Calculated properties

DFT-PBE gives ZrPS in Immm a mean atomic volume of 18.1 Å³ per atom.
Our DFT code (PBEsol) gives Si: silicon with 1 N and 2 Si added, structure b1c97a an energy relative to the initial configuration of -0.33 eV.
VASP (PBEsol with hybrid band edges) predicts that zinc-doped GaP with a dopant concentration of 10^16.97 cm⁻³, annealed at 475 °C after growth at 800 °C, an anion share of 0.75 and a hydrogen partial pressure of 10^−1 bar has a log10 of the free hole concentration p in cm⁻³ of 16.94, an acceptor energy level of 0.0451 eV, a log10 of the compensating charge density in cm⁻³ of 14.98 and a dopant chemical potential relative to saturation of -0.798 eV.
DFT (r2SCAN) predicts that MgO: MgO with 2 B and 1 N added, and 1 Mg and 1 O removed, in charge state +1, structure 0b3aa1 has an energy relative to the initial configuration of -5.87 eV.